Computed values

BaCuZnSi2 (I-4m2); r2SCAN; imaginary part of the interband dielectric function at 3 eV 16; imaginary part of the interband dielectric function at 5 eV 8.3
La₃Pt₂Cu₂Ge₄ (#71); r2SCAN; imaginary part of the interband dielectric function at 0.5 eV 68; imaginary part of the interband dielectric function at 0.75 eV 36; imaginary part of the interband dielectric function at 1 eV 22; imaginary part of the interband dielectric function at 1.25 eV 19; imaginary part of the interband dielectric function at 1.5 eV 17; imaginary part of the interband dielectric function at 2 eV 12
Ca₂Ni₂Rh₃B₄ (#69); r2SCAN; imaginary part of the interband dielectric function at 0.5 eV 34; imaginary part of the interband dielectric function at 0.75 eV 31; imaginary part of the interband dielectric function at 1 eV 27; imaginary part of the interband dielectric function at 1.25 eV 25; imaginary part of the interband dielectric function at 1.5 eV 25; imaginary part of the interband dielectric function at 2 eV 15
Mo2IrPt (Pmmm); r2SCAN; imaginary part of the interband dielectric function at 0.5 eV 44; imaginary part of the interband dielectric function at 0.75 eV 61; imaginary part of the interband dielectric function at 1 eV 49; imaginary part of the interband dielectric function at 1.25 eV 43; imaginary part of the interband dielectric function at 1.5 eV 48; imaginary part of the interband dielectric function at 2 eV 40